Calculated properties

| formula | symmetry | method | minimum direct energy gap less the fundamental gap with the dielectric-dependent hybrid DD-r²SCANH [eV] |
|---|---|---|---|
| K2Na2Mg3H10 | I4/mmm | DD-r2SCANH | 0.54 |